Simulation summary

Within DFT (PBEsol), an adsorbed bismuth cluster of 3 atoms on clean RuO₂(110) (adsorbed without reacting with the surface) (remark: the same calculation in r2SCAN+rVV10 missed its lab check; the slab's magnetism may be an artefact) is found to have an E_upright/heaped − E_flat of 1.22 eV. a 2-atom Re cluster on β-Si₃N₄(101̄0) with 4.5 NH₂ and 4.5 NH per nm² (adsorbed without reacting with the surface) was studied in r2SCAN+rVV10 (remark: this method missed its lab check; may include a change of the surface itself; the flat form isn't level), where its E_upright/heaped − E_flat equals 0.21 eV. Within r2SCAN+rVV10, a 2-atom Co cluster on α-cristobalite SiO2(101) with 4.9 Si-H per nm² (unreacted with the surface) (remark: this method missed its lab check; rests on an intact structure that is metastable against reacting with the surface; the flat form may be barely stable, or a saddle) is found to have an E_upright/heaped − E_flat of 0.13 eV. an adsorbed palladium cluster of 5 atoms on clean ZrN(100) (adsorbed without reacting with the surface) was studied in RPBE (remark: the same calculation in r2SCAN+rVV10 missed its lab check; the program warned about an electronic state), where its E_upright/heaped − E_flat equals -0.36 eV. a 4-atom Mn cluster on bare WC(0001), ending in W (unreacted with the surface) was studied in r2SCAN+rVV10 (remark: this method missed its lab check), where its E_upright/heaped − E_flat equals 1.16 eV. an adsorbed palladium cluster of 4 atoms on clean RuAl(110) (adsorbed without reacting with the surface) was studied in DFT (PBEsol) (remark: the same calculation in r2SCAN+rVV10 missed its lab check), where its E_upright/heaped − E_flat equals 1.63 eV. Nb3 adsorbed on clean wurtzite ZnO(101̄0) (adsorbed without reacting with the surface) was studied in r2SCAN+rVV10 (remark: this method missed its lab check; rests on an intact structure that is metastable against reacting with the surface; the flat form isn't level), where its E_upright/heaped − E_flat equals 1.08 eV. an adsorbed gold cluster of 4 atoms on clean NiAl(110) (adsorbed without reacting with the surface) was studied in r2SCAN+rVV10 (remark: this method missed its lab check; a larger cell may hold a lower, longer shape), where its E_upright/heaped − E_flat equals 0.43 eV. Within DFT (PBEsol), an adsorbed niobium cluster of 6 atoms on clean TaC(100) (adsorbed without reacting with the surface) (remark: the same calculation in r2SCAN+rVV10 missed its lab check) is found to have an E_upright/heaped − E_flat of 1.19 eV. Ni_4 cluster supported on a MoTe₂ monolayer (adsorbed without reacting with the surface) was studied in rev-vdW-DF2 (remark: the same calculation in r2SCAN+rVV10 missed its lab check; an atom lies within the surface; rests on an intact structure that is metastable against reacting with the surface; the flat form isn't level), where its E_upright/heaped − E_flat equals 1.28 eV. Within r2SCAN+rVV10, the Pd_4 cluster on W(110) with a 1/2 ML (2×1) O overlayer in threefold hollows (adsorbed without reacting with the surface) (remark: this method missed its lab check; a larger cell may hold a lower, longer shape; rests on an intact structure that is metastable against reacting with the surface) is found to have an E_upright/heaped − E_flat of 1.63 eV. Within rev-vdW-DF2, Pd_3 cluster on the hydroxylated (1̄11) surface of monoclinic HfO₂ with 2.3 nm⁻² terminal OH and 2.3 nm⁻² bridging OH (adsorbed without reacting with the surface) (remark: the same calculation in r2SCAN+rVV10 missed its lab check) is found to have an E_upright/heaped − E_flat of -0.08 eV. the In_5 cluster on Mo(110) with a 1/2 ML (2×1) O overlayer in threefold hollows (adsorbed without reacting with the surface) was studied in DFT (PBEsol) (remark: the same calculation in r2SCAN+rVV10 missed its lab check; a larger cell may hold a lower, longer shape), where its E_upright/heaped − E_flat equals 0.48 eV. Within rev-vdW-DF2, Bi_5 cluster supported on a WS₂ monolayer (adsorbed without reacting with the surface) (remark: the same calculation in r2SCAN+rVV10 missed its lab check) is found to have an E_upright/heaped − E_flat of -0.93 eV. Within rev-vdW-DF2, Re_3 cluster supported on a MoSe₂ monolayer (adsorbed without reacting with the surface) (remark: the same calculation in r2SCAN+rVV10 missed its lab check; rests on an intact structure that is metastable against reacting with the surface) is found to have an E_upright/heaped − E_flat of -1.24 eV. Within r2SCAN+rVV10, Fe4 cluster on Ag(111) (adsorbed without reacting with the surface) (remark: this method missed its lab check) is found to have an E_upright/heaped − E_flat of 0.15 eV. Within RPBE, Zn3 cluster on Rh(111) (adsorbed without reacting with the surface) (remark: the same calculation in r2SCAN+rVV10 missed its lab check) is found to have an E_upright/heaped − E_flat of 1.00 eV. Pd4 cluster on Pt(111) (adsorbed without reacting with the surface) was studied in r2SCAN+rVV10 (remark: this method missed its lab check; the program warned about an electronic state), where its E_upright/heaped − E_flat equals 1.24 eV. Within RPBE, Zn_6 on O-terminated TiN(111), O filling every site of the next N layer (adsorbed without reacting with the surface) (remark: the same calculation in r2SCAN+rVV10 missed its lab check; a larger cell may hold a lower, longer shape; an idealized termination) is found to have an E_upright/heaped − E_flat of 0.67 eV. Within DFT (PBEsol), a cluster of 5 magnesium atoms on the bare (001) face of C54 TiSi₂ (adsorbed without reacting with the surface) (remark: the same calculation in r2SCAN+rVV10 missed its lab check; rests on an intact structure that is metastable against reacting with the surface; the thin slab distorts; the surface is metastable, as it has a lower form) is found to have an E_upright/heaped − E_flat of 0.42 eV. the Sb_2 cluster on a 1T-HfS₂ monolayer (adsorbed without reacting with the surface) was studied in HSE06+D3(BJ)//r2SCAN+rVV10 (remark: the same calculation in r2SCAN+rVV10 missed its lab check), where its E_upright/heaped − E_flat equals 0.16 eV. an adsorbed antimony cluster of 5 atoms on clean TiC(100) (adsorbed without reacting with the surface) was studied in DFT (PBEsol) (remark: the same calculation in r2SCAN+rVV10 missed its lab check), where its E_upright/heaped − E_flat equals 1.18 eV.